Simulation summary

| Crystal | Symmetry | Case | Functional | Remark | Result |
|---|---|---|---|---|---|
| tetragonal Ca3Fe2O5Br2 | I4/mmm | - | HSE06 | - | max. atomic spin moment m_s 4.224 Bohr magnetons |
| tetragonal Al-Pd-Cu compound AlPd2Cu | P4/mmm | - | LDA | - | cell volume per atom 13.0 Å³/atom |
| CdHg2Zn2S5 | R3m | - | r2SCAN+D3(BJ) | - | formation enthalpy -0.65 eV atom⁻¹ |
| trigonal Ca2AlGaSn2H2 | P3m1 | - | r2SCAN | - | cell volume per atom 20.5 Å³/atom |
| orthorhombic copper gold germanide (Cu2Au3Ge) | Cmmm | - | PBEsol | - | formation enthalpy 0.02 eV atom⁻¹ |
| orthorhombic ruthenium aluminum germanide (Ru4Al5Ge) | Cmmm | - | PBEsol | - | formation enthalpy -0.59 eV atom⁻¹ |
| monoclinic V-Fe-Co compound V2FeCo3 | C2 | +4.5% biaxial strain parallel to (001), zero out-of-plane strain | PBEsol | - | density of states within about 0.2 eV of the Fermi energy 1.290 states/eV per atom; electron spin polarization in an energy window around E_F -28.09 %; max. atomic spin moment m_s 2.132 Bohr magnetons; average in-plane normal stress (+ tensile, − compressive) 19.22 GPa |
| rhombohedral scandium iridium oxide (Sc3IrO6) | R-3 | +1% (0001) biaxial strain | PBEsol | doubtful | electron effective mass 2.53 m0 |
| hexagonal indium aluminum carbide (InAl2C) | P6_3/mmc | under an applied pressure of 6 GPa | r2SCAN+rVV10 | - | cell volume per atom 13.9 Å³/atom |
| tetragonal Sr-Ru-Sn compound SrRu2Sn2 | I4/mmm | - | LDA | - | formation enthalpy -0.19 eV atom⁻¹ |
| hexagonal tin carbide | P-6m2 | - | PBEsol | - | density of states within about 0.2 eV of the Fermi energy 0.476 states/eV per atom; mean carrier speed at the Fermi energy 7.994 10⁵ m/s; E − E(R3m) 802.8 meV atom⁻¹ |
| triclinic C14H4S12 | P-1 | - | r2SCAN | doubtful | hole effective mass (harmonic mean over directions) 1.522 m0 |
| monoclinic vanadium tin germanide (V3SnGe5) | C2 | - | r2SCAN | - | cell volume per atom 15.3 Å³/atom |
| tetragonal Mn-Fe-Ni compound MnFe3Ni12 | P4/mmm | - | r2SCAN | - | formation enthalpy -0.16 eV atom⁻¹ |
| Ga3Al2As5 | I-4m2 | -1.5% uniaxial strain along [100] | r2SCAN | - | electron effective mass 0.10 m0 |
| monoclinic yttrium cobalt silicide (Y3Co2Si3) | C2/m | - | r2SCAN | - | crystallographic density D_x 5.136 g/cc; average nearest-neighbour interatomic distance 2.530 Å; a 15.37 Å; cell parameter along the b axis 3.994 Å; lattice parameter c 5.019 Å; conventional unit cell angle β 100.4 ° |